Computed values

Q: What does PBEsol on rescaled r2SCAN geometries give for the Ni-N pair (Ni on Cu's site and interstitial N) in Cu (space group Fm-3m) (108-site supercell) (remark: not checked against measurements; only an order of magnitude, with no vibrational entropy)?
A: The log10 of the equilibrium pairing constant (the pairs' concentration over the product of the lone atoms', all per host atom, in dilute solution at 100 °C) is 5.6 and the log10 of the equilibrium pairing constant (the pairs' concentration over the product of the lone atoms', all per host atom, in dilute solution at 400 °C) is 3.4.

Task: estimate the r²SCAN result for the H-O pair (interstitial H and O off-centre on a vacant Ni site) in NiAl (space group Pm-3m) (CsCl type structure, 108-site supercell) (remark: not checked against measurements; the lone H has another site of nearly the same energy; may include binding to the vacancy beside O; only an order of magnitude, with no vibrational entropy).
Answer: log10 of the equilibrium pairing constant (the pairs' concentration over the product of the lone atoms', all per host atom, in dilute solution at 100 °C) 5.3 and log10 of the equilibrium pairing constant (the pairs' concentration over the product of the lone atoms', all per host atom, in dilute solution at 400 °C) 3.0

Task: estimate the RPBE on rescaled r2SCAN geometries result for interstitial C paired with Ta substituting for Ru in hexagonal ruthenium (space group P63/mmc, no. 194) (supercell size: 96 sites) (remark: not checked against measurements; only an order of magnitude, with no vibrational entropy).
Answer: log10 of the equilibrium pairing constant (the pairs' concentration over the product of the lone atoms', all per host atom, in dilute solution at 100 °C) 3.7 and log10 of the equilibrium pairing constant (the pairs' concentration over the product of the lone atoms', all per host atom, in dilute solution at 400 °C) 2.5